[rev-vdW-DF2] hydroxylated (101) face of α-cristobalite SiO2 with 4.9 OH nm⁻² present as single silanols, band of the O-H stretch of weakly hydrogen-bonded OH bonded to Si (the higher in wavenumber of 2 such; one mode per cell) at the reacting site after the step Hf-O-H* + AlMe3 → Hf-O-AlMe2* + CH4 (earlier: HfCl4 binds at O-H and loses Cl as HCl, then H2O replaces the grafted group's Cl with OH, releasing HCl (three times)), 1.6 nm² cell (remark: the product may have lower forms): avg. bond length (stretching bonds) = 0.976 Å